crystal & symmetry & system & method & remark & result \\
\hline
(123) twin boundary in C54 TiSi$_{2}$ & - & axes chosen with a < b < c & r2SCAN meta-GGA & a lower structure may exist & nearest-neighbor Si-Si distance (shortest) 2.34 angstrom; minimum Si–Ti separation 2.44 angstrom; nearest-neighbor Ti-Ti distance (shortest) 2.75 angstrom \\
(1 1 10)[1$\bar{1}$0] symmetric tilt grain boundary in C11b WSi$_{2}$ & - & - & r2SCAN meta-GGA & - & nearest-neighbor Si-Si distance (shortest) 2.42 angstrom; minimum Si–W separation 2.34 angstrom; nearest-neighbor W-W distance (shortest) 3.07 angstrom \\
gaseous Si5H12⁻ & - & doublet, anion of: neopentasilane & ωB97X-D3(BJ) & - & shortest Si-Si distance (center to ligand) 2.318 Å; longest Si-Si distance (center to ligand) 2.445 Å; smallest Si-Si-Si angle (at the central atom) 95 degrees; largest Si-Si-Si angle (at the central atom) 159 degrees \\
[1$\bar{1}$0]-axis Σ17 (223) STGB in Si (A4, diamond structure) & - & - & r2SCAN meta-GGA & a lower structure may exist; may depend on the cell's size & nearest-neighbor Si-Si distance 2.27 angstrom \\
hexagonal SiC (carborundum) & No. 186 & Si occupying the C lattice site at a (4,4)-type quadruple Shockley fault lying in the (0001) plane, 4H polytype, Zhdanov notation read towards the Si face, charge state 0 & r2SCAN (VASP) & - & shortest silicon–silicon interatomic distance for the site closest to the fault 2.143 angstrom; off-site shift Δr(Si) at the site closest to the fault 0.00 angstrom; minimum Si–Si separation far from the fault plane 2.146 angstrom; off-site shift Δr(Si) at a site remote from the fault 0.02 angstrom; defect relaxation volume away from the fault, in the bulk-like region 15.7 Å³ \\